At the PBEsol on HSE06 geometries level, the Hf<sub>Ga</sub>–Li<sub>Ga</sub> complex in β-gallia (charge 0, spin 1/2, on the Ga site with 6 O at a mean 2.00 Å and the Ga site with 6 O at a mean 2.00 Å, about C1 symmetry, nucleus: Ga with 4 O at 1.81 to 1.90 Å, 1.9 Å from the atom with the most spin) shows a quadrupole coupling eQVzz/h of ⁶⁹Ga of 17.2 MHz and a net spin on the atom (in its Voronoi cell) of -0.003 electrons.
At the HSE06 ΔSCF on r2SCAN+rVV10 geometries level, a surface O atom (bonded to H and In, and to Ga of the adsorbate; donating an H bond to O; 2.0 Å below the adsorbate-free surface's top heavy atom) beside the adsorbed product of the step O-H* + O-GaEt2* → (O)2GaEt* + C2H6 (earlier: GaEt3 binds at O-H and loses Et as C2H6) on amorphous InGaZnO4 with 6.9 OH per nm² (coverage 0.86 per nm²) (remark: its lab check passed, but had no case like this; one small patch, and a learned potential made the glass; the surface is metastable, as it has a lower form; the product may have lower forms) shows a core-level O 1s binding energy (from the vacuum level of the adsorbate-free surface, calibrated to one measured line) of 536.09 eV and a core-level O 1s binding-energy shift (relative to the substrate's own line) of 1.56 eV.
According to r2SCAN + harmonic transition-state theory, P migration by the interstitial mechanism in Ti [P63/mmc] (in the fastest direction, within the (001) plane, under 1 bar each of PH3 and H2, as if the solution stayed dilute and no compound formed) (remark: not checked against measurements; reaching this path from the most stable site may cost more; beyond the dilute limit, so only a formal value) has a log10 of the permeability in atoms/(m s) (100 °C) of 29.8, a log10 of the permeability in atoms/(m s) (400 °C) of 27.1 and a log10 of the permeability in atoms/(m s) (800 °C) of 26.0.
At the PBEsol on rescaled r2SCAN geometries level, a free-standing 0.84 nm thick (100) film of ScAl [Pm-3m] (5 atomic layers, both faces Al-terminated) shows a density of states at the Fermi level of 0.495 states/(eV atom).
According to r²SCAN, Si_P at the Al core of the 30° Shockley partial dislocation in aluminium phosphide [F-43m, cubic] (Burgers vector 1/6⟨112⟩, line along ⟨110⟩, glide plane (111), core structure: glide set, with its core atoms paired along the line, one defect per 15.5 Å of line) has a distance from Si to its nearest atom (in the bulk, charge -1) of 2.38 Å and a Löwdin charge of Si (in the bulk, charge -1) of -0.44 e.
According to finite-field PBEsol, those unreacted N-H bonds that were held in place (23 per cell) around the step N-H* + B2H6 → N-B2H5* + H2 on β-Si<sub>3</sub>N<sub>4</sub>(0001) covered with NH<sub>2</sub> (6.0 nm⁻²) and NH (6.0 nm⁻²) (in-plane cell area of 1.5 nm²) (remark: not checked against measurements; each bond is taken as a local mode) has a summed infrared intensity of their stretches (before the step, field normal to the surface) of 214 km/mol.
According to r2SCAN with a full core hole, an O atom (neighbours Zn at 1.96 Å (which has 4 O), Zn at 1.97 Å (5 O), In at 2.14 Å (5 O), In at 2.15 Å (6 O)) in amorphous phase of In-Ga-Zn-O with 2:1:2 cation stoichiometry (pristine, quenched model 7, 1 eV broadening, energies calibrated against the measured ZnO peak) (remark: such values missed their lab check; a learned potential made the glass) has an onset of the O K-edge absorption (where the cross-section reaches 0.25 Mb) of 532.08 eV, a centroid of the O K-edge absorption (over 528 to 548 eV) of 538.80 eV, a peak energy of the O K-edge absorption (1st of 4 peaks) of 533.3 eV, a peak energy of the O K-edge absorption (2nd of 4 peaks) of 535.5 eV, a peak energy of the O K-edge absorption (3rd of 4 peaks) of 538.3 eV and a peak energy of the O K-edge absorption (4th of 4 peaks) of 546.1 eV.
At the HSE06-D3(BJ)//r2SCAN+rVV10 level, the etch step (*O)2SiF2 + HF(g) + H2O(g) → (*O)SiF3 + *OH + H2O(g) (HF breaking the Si-O back bond, with H2O as the proton's relay; once the site has reacted with 1 HF) on amorphous SiO2 with 4.1 F per nm² (at the Si that starts bonded to F at 1.56, F at 1.57, O at 1.60 and O at 1.60 Å, whose 1.60 Å bond breaks, 1.45 nm² cell) (remark: r2SCAN+rVV10 missed its lab check on barriers; a barrierless path may exist; a higher saddle may lie on the way; one patch of a glass that a learned potential made; one site of one small amorphous model; the saddle covers only a later part of the step; the saddle covers only part of the step; the surface is metastable, as it has a lower form) shows a reverse barrier (from the adsorbed products) of 0.49 eV.
At the r2SCAN+rVV10 level, the band of the Si-H stretch of SiH bonded to three Mo (one mode per cell) at the reacting site before the step SiH3* → SiH2* + H* (earlier: SiH4 dissociates at its bond to H) on bare (110)-oriented Mo (in-plane cell area of 1.1 nm²) (remark: such values missed their lab check in r2SCAN+rVV10) shows a harmonic wavenumber of 2198 cm-1, an anharmonic wavenumber (Morse estimate) of 2116 cm-1 and a harmonic wavenumber with D in place of H of 1582 cm-1.
At the r²SCAN level, an O atom (bonded to 1 In, 1 Ga and 2 Zn; 3.74 Å from the defect) at interstitial H (charge +1; as a hydroxyl; nearest metals Ga at 2.3 Å, Ga at 2.6 Å, In at 2.7 Å, Zn at 3.0 Å and Ga at 3.2 Å) in amorphous phase of In-Ga-Zn-O with 1:4:1 cation stoichiometry (remark: not checked against measurements; a learned potential made the glass; without the cell's charged background, about 0.2 eV higher per unit of positive charge; with the core hole its sign may differ) shows an initial-state O 1s binding-energy shift (relative to its element's mean in the defect-free film) of 0.13 eV and an initial-state O 1s binding-energy shift (relative to the same atom without the defect) of 0.01 eV.
According to r²SCAN, a free-standing [111] nanowire (d = 0.42 nm) of tantalum mononitride [Fm-3m, cubic] (Ta<sub>5</sub>N<sub>5</sub> per period, 10 atoms in total) has a density of states at the Fermi level (broadened, with the Fermi level inside its gap) of 0.000 states/(eV atom).
According to r2SCAN ΔSCF on HSE06 geometries, an Al atom (bonded to 3 O at 1.79 to 1.94 Å; 1.6 Å from the defect's centre; 4.1 Å into the amorphous Al2O3 from the interface) at an O vacancy (charge 0; 3.0 Å into the amorphous Al2O3 from the interface) in a stack of non-crystalline ZrO<sub>2</sub> layer over a non-crystalline Al<sub>2</sub>O<sub>3</sub> underlayer (remark: atoms' shifts narrowly missed their lab check; one small model of the interface; the frozen core made Al's shifts 12% off in test molecules) has a core-level Al 2p binding-energy shift (relative to the mean line inside the amorphous Al2O3 without the defect) of -1.48 eV.